Simulation summary

formula & symmetry & case & method & E(ε) − E(0) [meV/atom] & mean biaxial stress (tension positive) [GPa] \\
\hline
AlSb & F-43m & +4.5% biaxial strain in the (001) plane, other dimensions held & DFT-r2SCAN & 42.83 & 4.694 \\
hcp magnesium metal & P6$_{3}$/mmc, #194 & (10$\bar{1}$0) biaxial strain, ε$_{∥}$ = +4.5%, ε$_{⊥}$ = 0 & PET-OMAD-S (machine-learned potential) & 21.03 & 3.019 \\
wurtzite silicon carbide & - & (10$\bar{1}$0) biaxial strain, ε$_{∥}$ = -2.25%, ε$_{⊥}$ = 0 & PET-OMat-S+D3(BJ) (machine-learned potential) & 19.32 & -13.99 \\
SiSn & P63mc & +2.25% biaxial strain in the (0001) plane, other dimensions held & DFT-r2SCAN & 13.31 & 3.321 \\